Computed values

formula & space group & case & functional & remark & result \\
\hline
gas-phase dissociative ionization e⁻ + Ni(CO)2(SMe2) → Ni(CO)(SMe2) + CO⁺ + 2 e⁻ & - & - & B2GP-PLYP-D3(BJ)//ωB97X-D3(BJ) & not checked against measurements & reaction threshold energy from thermochemistry at 0 K 15.79 eV \\
amorphous InGaZnO_x (In/Ga/Zn molar ratio 1/1/2) & - & O atom (bonded to 1 In, 1 Ga and 1 Zn; 2.61 Å from the defect) at interstitial H (charge +1; as a hydroxyl; nearest metals Zn at 2.5 Å, Zn at 2.6 Å, In at 2.7 Å, In at 2.8 Å and Ga at 2.9 Å) & r²SCAN & not checked against measurements; a learned potential made the glass; includes a lasting rearrangement of the glass; without the cell's charged background, about 0.2 eV higher per unit of positive charge; with the core hole its sign may differ & initial-state O 1s core-level binding energy shift relative to the O average in the defect-free film -0.28 eV; initial-state oxygen 1s core-electron binding energy minus that of the same atom without the defect 0.09 eV \\
w-GaN:B with B at 16.7% of cation sites & - & zero pressure, one Ga$_{40}$B$_{8}$N$_{48}$ SQS & LDA & not checked against measurements & longitudinal wave velocity along the c axis at constant electric displacement 7.21 km s⁻¹ \\
amorphous InGaZnO4 & - & O atom (neighbours Ga at 1.87 Å (which has 4 O), Ga at 1.92 Å (5 O), In at 2.09 Å (5 O); 2.91 Å from the defect) at an O vacancy (charge 0; the missing O was bonded to 2 In and 1 Ga; nearest metals In at 1.4 Å, Ga at 1.7 Å, In at 2.2 Å, Ga at 3.7 Å and Ga at 3.7 Å) & LAK with a full core hole on r2SCAN geometries & such values missed their lab check; a learned potential made the glass & defect-induced shift of the same atom's O K-edge onset -1.08 eV; shift in the center of gravity of the O K-edge absorption relative to the same atom without the defect -0.10 eV \\
indium mononitride & - & substitutional O on the N site (O$_\text{N}$), net charge +1 e & GGA-PBEsol & the host's gap nearly or wholly closes in this functional & on-site IFC of O (softest axis) 8.0 eV/Å²; on-site force constant of O along the intermediate principal axis 8.2 eV/Å²; O self-force constant along the stiffest principal axis 8.2 eV/Å² \\
Si dangling bond back-bonded to three O atoms near the interface of SiO$_{2}$ on Si$_{0.75}$Ge$_{0.25}$(001) strained to Si & - & 3.6 Å into the amorphous SiO2 from interface 2, total charge 0, reaction: Si-H + H2O → Si-OH + H2 & r2SCAN + transition-state theory with a kT/h prefactor & one path at one site in one model; the products have a lower arrangement; not checked against measurements & log10 of the ZPE-corrected reverse rate constant in s⁻¹ at 125 °C -12.6; log10 of the ZPE-corrected reverse rate constant in s⁻¹ at 400 °C -2.0 \\
amorphous InGaZnO_x (In/Ga/Zn molar ratio 1/1/4) & - & O atom (bonded to 2 In and 1 Zn; 3.51 Å from the defect) at an O vacancy (charge 0; the missing O was bonded to 1 In, 1 Ga and 1 Zn; nearest metals In at 1.1 Å, Zn at 1.8 Å, Ga at 2.9 Å, Zn at 3.1 Å and Zn at 3.3 Å) & HSE06 on r2SCAN geometries & such values missed their lab check; a learned potential made the glass & ¹⁷O NMR quadrupolar coupling parameter C_Q 5.92 MHz \\
an adlayer of SiH3 on Cu(111) & - & 0.9 nm² cell & RPBE//rev-vdW-DF2 & - & average formation energy per adsorbed species at 7.8 per square nanometre, relative to SiH$_{4}$ and H$_{2}$ in the gas phase 0.38 eV \\
bare Rh(111) & - & C atom (bonded to 3 H and N; one of 8 alike) of intact adsorbed Hf(NMe2)4, coverage 1.01 per nm² & PBEsol ΔSCF on r2SCAN+rVV10 geometries & not checked against measurements & ΔBE(C 1s) vs. C bonded to 3 H and N in Hf(NMe2)4(g) after adding Φ of the adsorbate-free surface -0.27 eV \\
H$_{2}$O(ad) + I(ad) → HI(ad) + OH(ad) on PtSi(011) (Si termination, b < a < c) & - & - & harmonic transition-state theory on r2SCAN+rVV10//rev-vdW-DF2 & the same calculation in rev-vdW-DF2 missed its lab check on barriers & log₁₀(k$_{1}$/s⁻¹), forward step, per site with θ = 1 for each adsorbed reactant, T = 200 °C 8.2; log₁₀(k$_{1}$/s⁻¹), forward step, per site with θ = 1 for each adsorbed reactant, T = 300 °C 8.9; log₁₀(k$_{1}$/s⁻¹), forward step, per site with θ = 1 for each adsorbed reactant, T = 400 °C 9.4; base-10 logarithm of the per-site reverse rate constant in s⁻¹ at 300 °C and unit coverages 11.3 \\
SiCl(CH$_{3}$)$_{3}$ on Ru(0001) & - & - & optB88-vdW//rev-vdW-DF2 & the same calculation in rev-vdW-DF2 missed its lab check on binding energies & free energy of adsorption with harmonic vibrational contributions at 200 °C and 10 Pa 0.40 eV; free energy of adsorption with harmonic vibrational contributions at 300 °C and 10 Pa 0.63 eV; free energy of adsorption with harmonic vibrational contributions at 400 °C and 10 Pa 0.86 eV \\
the gas-phase reaction LaCp2(iBu) → LaCp2 + iBu & - & - & CCSD(T)//PBE0-D3(BJ) & not checked against measurements; a large T1 diagnostic & BDE_298 271.8 kJ mol⁻¹ \\
cubic boron monoarsenide & F$\bar{4}$3m, No. 216 & substitutional Zr on the B site (Zr$_\text{B}$) & r2SCAN with HSE06 band edges & a further charge may be stable; this method missed its lab check & highest thermodynamically stable charge state 1 e; lowest stable defect charge state 0.00 e \\
polar Pca2₁ phase of Hf$_{0.5}$Zr$_{0.5}$O$_{2}$ with 6.25 cat.% Mg and compensating vacancies on 3.12% of O sites & - & (001) film, +2% epitaxial strain, one Hf$_{15}$Zr$_{15}$Mg$_{2}$O$_{62}$ SQS supercell & HSE06 on r2SCAN+rVV10 geometries & not checked against measurements & theoretical E$_{g}$ (counting any defect levels) 5.32 eV \\
cyclo[C(CHCH$_{3}$)CHCHCHCH]* on Al/Co-terminated CoAl(110) & - & - & RPBE//rev-vdW-DF2 & the same calculation in rev-vdW-DF2 missed its lab check on binding energies & free energy of adsorption with harmonic vibrational contributions at 200 °C and 10 Pa 0.62 eV; free energy of adsorption with harmonic vibrational contributions at 300 °C and 10 Pa 0.92 eV; free energy of adsorption with harmonic vibrational contributions at 400 °C and 10 Pa 1.20 eV \\
amorphous ZrO2 & - & reaction Zr-O + H2 → Zr-H + H-O of one molecule with one Zr-O bond, at one 2.13 Å bond picked as typical, with the attacked Zr bonded to 6 O, and the leaving O to 3 Zr at angles of 110° and 143° to the bond & r2SCAN+rVV10 & barely checked against measurements; a learned potential made the glass; other bonds change too; probably about 0.2 eV too low, to judge by coupled cluster on molecules; the search is unsure in glasses with a metal; the attacked bond doesn't fully break & energy of the transition state with respect to the separated reactants (free molecule and glass) 2.17 eV; E$_{TS}$ − E(lowest state of the molecule beside the bond) 0.69 eV \\
reaction AlH2(acac)* → AlH2* + acac* on Al-terminated θ-CuAl2(001) & - & acac: acetylacetonate & optB88-vdW//rev-vdW-DF2 & the same calculation in rev-vdW-DF2 missed its lab check; DFT didn't follow the whole path & transition-state level on the energy profile, with the gas-phase reactant as zero -1.33 eV \\
CH adlayer on the Ru/Si-terminated RuSi(110) surface (CsCl structure) & - & simulation cell of 0.97 nm² in the surface plane & rev-vdW-DF2 & - & work function of the adsorbate-covered surface at 8.2 per nm² 4.24 eV; average Bader charge per adsorbate at a coverage of 8.2 nm⁻² -1.22 e; work function of the adsorbate-covered surface at 9.3 per nm² 4.10 eV; average Bader charge per adsorbate at a coverage of 9.3 nm⁻² -1.17 e; work function of the adsorbate-covered surface at 10.3 per nm² 4.12 eV; average Bader charge per adsorbate at a coverage of 10.3 nm⁻² -1.21 e \\
gas-phase ion-pair formation e⁻ + APTES → CH3CH2OSi(O)(OCH2CH3)CH2CH2CH2NH2⁺ (rearranged) + C2H5⁻ + e⁻ & - & parent molecule: (3-aminopropyl)triethoxysilane & B2GP-PLYP-D3(BJ)//ωB97X-D3(BJ) & not checked against measurements & reaction threshold energy from thermochemistry at 0 K 8.21 eV \\
WF$_{6}$ on W(110) & - & - & detailed balance with unit sticking on rev-vdW-DF2 & this method missed its lab check on binding energies; an adsorbed state has a lower form, perhaps behind a barrier; some starts fell apart, so it may be short-lived & log10(k$_{des}$/s⁻¹) at 200 °C 3.7; log10(k$_{des}$/s⁻¹) at 300 °C 5.6; log10(k$_{des}$/s⁻¹) at 400 °C 7.0 \\
Hf$_{5}$Pd$_{9}$P$_{7}$ & Amm2, No. 38 & crystal structure from r2SCAN, cell edges a, c, b in order of increasing length & r2SCAN + spin-orbit coupling & - & ρ₀λ product along a (constant mean free path approximation) 48.8 ×10⁻¹⁶ Ω m²; product of bulk resistivity and electron mean free path for current along b, with constant mean free path 108 ×10⁻¹⁶ Ω m²; resistivity–mean free path product for transport along c, constant-λ approximation 45.4 ×10⁻¹⁶ Ω m²; ρλ product (constant mean free path, from the direction-averaged conductivity) 57.9 ×10⁻¹⁶ Ω m² \\
free-standing GaS monolayer with an Ga adatom & - & - & dielectric-dependent range-separated hybrid r2SCAN & such values missed their lab check & trap level E$_{t}$ − E$_{v}$ (+1/0) 3.04 eV; trap depth E$_{c}$ − E$_{t}$ (+1/0) 1.26 eV; CTL (+1/0) w.r.t. vacuum -4.30 eV; trap level E$_{t}$ − E$_{v}$ (0/−1) 3.12 eV; trap depth E$_{c}$ − E$_{t}$ (0/−1) 1.17 eV; CTL (0/-1) w.r.t. vacuum -4.21 eV \\
surface-fluorinated bixbyite Y$_{2}$O$_{3}$(111) (F coverage: 3.1 atoms/nm²) & - & ligand transfer F* + SiCl2(CH3)2 → Cl* + SiFCl(CH3)2, which hands Cl to a top Y atom (originally bonded to 3 O and 3 F), lateral cell area of 1.94 nm² & rev-vdW-DF2//r2SCAN+rVV10 & r2SCAN+rVV10 missed its lab check on barriers & barrier height measured from the adsorbed state 1.11 eV; TS energy relative to separated reactants 0.43 eV; activation energy of the reverse reaction, measured from the adsorbed products 1.54 eV; overall activation energy with desorption included, taken as the largest climb from any state to a later one 1.11 eV \\
free-standing HfO$_{2}$ slab (parent phase: monoclinic P21/c, orientation: (001), cation layers: 6) & - & 2×1 cell, bare, doped with 2 La for Hf and 1 O vacancy per 53 Å² cell, dopants in the middle layers & r2SCAN+rVV10 & not checked against measurements; the doped film is only metastable & average effective coordination number of La 6.55; average La–ligand distance in the first coordination shell 2.403 Å; mean QTAIM charge of La 2.15 e; La–La nearest-neighbour separation 5.95 Å; smallest separation between lanthanum and a vacant oxygen site 1.82 Å; mean Δ(bond vector) far from dopants 0.09 Å \\
aqueous cleavage of the Si-O bond of Si(OH)3-OSO2OH (a cluster model of SiO2 in sulfuric acid) by OH⁻ & - & microsolvated by 3 extra waters, 1 mol/L etchant, associative route & PBE0-D3(BJ)/SMD//B3LYP-D4 & this method missed its lab check; the change with temperature is unreliable & log10 of the per-bond transition state theory rate in s⁻¹ at 80 °C in 1 M etchant 6.2 \\
Al$_{4}$Ca & I4/mmm, No. 139 & vacancy on the Al sublattice (V$_\text{Al}$) & r²SCAN & not checked against measurements & activation volume of migration along the c axis -7.9 Å^3; Vineyard attempt frequency along c 46 THz; magnitude of the imaginary frequency at the saddle point along c 4.2 THz \\
Si(100)-(2×1), with one H on each dimer atom & - & Sn atom (in C6H18N3Sn; bonded to 3 N, and to Si of the surface) of the adsorbed product of the step Si-H* + Sn(NMe2)4 → Si-Sn(NMe2)3* + HNMe2, coverage 0.85 per nm² & HSE06 ΔSCF on r2SCAN+rVV10 geometries & its lab check passed, but had no case like this; its calibration, in a metal, may not carry over; the product may have lower forms & E$_{B}$(Sn 3d5/2) (adsorbate-free surface E$_{vac}$ = 0, calibrated to one experimental line) 490.23 eV \\
pristine TiN (100) facet & - & surface Ti atom (bonded to 5 N, and to C of the adsorbate; 0.2 Å above the adsorbate-free surface's top heavy atom) beside intact adsorbed tricarbonyl(1,3-cyclohexadiene)ruthenium, adsorption density 0.86 nm⁻² & PBEsol ΔSCF on r2SCAN+rVV10 geometries & its lab check passed, but had no case like this; its calibration, in a metal, may not carry over & Fermi-referenced Ti 2p3/2 XPS binding energy calibrated to a single measured peak 454.75 eV \\
H-saturated Ge(100)-(2×1) dimer surface, one H per dimer atom & - & reaction Ge-H* + BCl3 → Ge-BCl2* + HCl (ligand exchange on a hydrogen-ended surface), 1.28 nm² slab cell & transition-state theory on HSE06-D3(BJ)//r2SCAN+rVV10 & not checked against measurements & log10[k(300 °C)/s⁻¹], starting from the adsorbed state 1.4; log10[k(400 °C)/s⁻¹], starting from the adsorbed state 3.2 \\
the reaction HI* + O* → OH* + I* on Ni/Si-terminated NiSi(010) (axes b < a < c) & - & - & harmonic transition-state theory on RPBE//rev-vdW-DF2 & a lower minimum lies just before the saddle & log₁₀(k$_{1}$/s⁻¹), forward step, per site with θ = 1 for each adsorbed reactant, T = 200 °C 11.4; log₁₀(k$_{1}$/s⁻¹), forward step, per site with θ = 1 for each adsorbed reactant, T = 300 °C 11.5; log₁₀(k$_{1}$/s⁻¹), forward step, per site with θ = 1 for each adsorbed reactant, T = 400 °C 11.7 \\
dissociative ionization of gaseous GeCl$_{3}$ into GeCl$_{2}$ + Cl⁺ + 2 e⁻ by electron impact & - & - & B2GP-PLYP-D3(BJ)//ωB97X-D3(BJ) & not checked against measurements & reaction threshold energy from thermochemistry at 0 K 14.80 eV \\
gas-phase dissociative ionization e⁻ + BiPh2 → BiPh⁺ + Ph + 2 e⁻ & - & - & B2GP-PLYP-D3(BJ)//ωB97X-D3(BJ) & not checked against measurements & reaction threshold energy from thermochemistry at 0 K 9.47 eV \\